First-principles data

[r2SCAN+SOC] Ir2LaGeSi (space group I4mm): electronic density of states near the Fermi level (within about 0.2 eV) = 0.327 states/eV per atom